| compound | space group | functional | result |
|---|---|---|---|
| orthorhombic RhCuAg4 | #47 | PBEsol | net magnetic moment μ 0.07 Bohr magnetons per atom |
| Be2SrAs2 | P-3m1 | PET-MAD-S 1.6 (machine-learned potential) | lowest zone-center optical phonon frequency (negative if imaginary) 82.90 1/cm |